| Crystal | Theory | ²⁵Mg isotropic chemical shift δ_iso [ppm] |
|---|---|---|
| chalcopyrite magnesium germanium phosphide | GIPAW in r²SCAN-L, on the structure from r²SCAN | 69.6 |